First-principles data

amorphous InGaZnO4 of low density (5.24 g/cm³), Ga atom (bonded to 4 O; 3.07 Å from the defect) at interstitial H (charge -1; as a hydroxyl; nearest metals In at 2.6 Å, In at 2.6 Å, Ga at 2.7 Å, Ga at 2.8 Å and In at 2.8 Å)
functional: HSE06 on r2SCAN geometries
remark: such values missed their lab check; a learned potential made the glass; metals trap two of the electrons, and in HSE06 such forms are almost never as stable as charge +1
⁷¹Ga quadrupolar coupling constant C_Q: 21.7 MHz

In-Ga-Zn oxide (amorphous, 1:1:2 metal atomic ratio), Ga atom (bonded to 4 O at 1.81 to 1.92 Å), defect-free, quenched sample 4
functional: LAK on r2SCAN geometries
remark: such values missed their lab check; a learned potential made the glass
⁷¹Ga quadrupolar coupling constant C_Q: 26.9 MHz

a-Ga$_2$O$_3$, Ga atom (bonded to 4 O; 2.48 Å from the defect) at interstitial H (charge +1; as a hydroxyl; nearest metals Ga at 2.5 Å, Ga at 2.6 Å, Ga at 2.9 Å, Ga at 3.0 Å and Ga at 3.3 Å)
functional: LAK on r2SCAN geometries
remark: such values missed their lab check; a learned potential made the glass
⁷¹Ga quadrupolar coupling constant C_Q: 21.8 MHz

In-Ga-Zn oxide (amorphous, 1:2:1 metal atomic ratio), Ga atom (bonded to 5 O; 3.61 Å from the defect) at an O vacancy holding one H (charge +1; as H on metal; the missing O was bonded to 1 Ga and 3 Zn; nearest metals Zn at 1.7 Å, Zn at 1.9 Å, Zn at 2.1 Å, Ga at 2.7 Å and In at 3.5 Å)
functional: HSE06 on r2SCAN geometries
remark: such values missed their lab check; a learned potential made the glass
⁷¹Ga quadrupolar coupling constant C_Q: 10.4 MHz